{"compound": "crystalline Ir3Nb on top of ZrO2, with 2 interfacial O atoms per nm²", "method": "r2SCAN meta-GGA", "remark": "a learned potential made the glass", "work function of the parted electrode [eV]": 5.142, "unrelaxed work of separation [J/m²]": 2.840}
{"compound": "crystalline Hf3V on top of Al2O3, with 4.5 interfacial O atoms per nm²", "method": "r2SCAN meta-GGA", "remark": "a learned potential made the glass", "work function of the parted electrode [eV]": 3.766, "unrelaxed work of separation [J/m²]": 3.376}
{"compound": "Ca on top of Al2O3", "method": "r2SCAN meta-GGA", "remark": "a learned potential made the glass", "work function of the parted electrode [eV]": 2.807}
{"compound": "crystalline Zr3Mo on top of ZrO2, with 4.5 interfacial O atoms per nm²", "method": "r2SCAN meta-GGA", "remark": "a learned potential made the glass", "work function of the parted electrode [eV]": 3.652, "unrelaxed work of separation [J/m²]": 4.036}